Simulation summary

According to HSE06 on r2SCAN geometries, a Ga atom (neighbours O at 1.83, 1.88 and 1.90 Å; H at 1.56 Å; nearest metal Ga at 3.00 Å; 1.56 Å from the defect) at interstitial H (charge -1; as H on metal; nearest metals Ga at 1.6 Å, Ga at 2.7 Å, Zn at 3.0 Å, Zn at 3.0 Å and Ga at 3.1 Å) in a-GaZnO (Ga:Zn = 2:1) (remark: such values missed their lab check; a learned potential made the glass; usually not the lowest form at this charge; the sign means little, as η is near 1) has a quadrupole coupling C_Q of ⁷¹Ga of -17.2 MHz and a field-gradient asymmetry η of 0.97.
According to LAK on r2SCAN geometries, a Ga atom (neighbours O at 1.82, 1.83 and 1.85 Å; H at 1.58 Å; nearest metal Ga at 3.07 Å; 1.58 Å from the defect) at an O vacancy holding one H (charge +1; as H on metal; the missing O was bonded to 3 Ga; nearest metals Ga at 1.9 Å, Ga at 2.0 Å, Ga at 2.1 Å, Ga at 3.0 Å and Ga at 3.5 Å) in amorphous Ga-Zn oxide (Ga:Zn = 5:1) (remark: such values missed their lab check; a learned potential made the glass) has a quadrupole coupling C_Q of ⁷¹Ga of 8.4 MHz and a field-gradient asymmetry η of 0.24.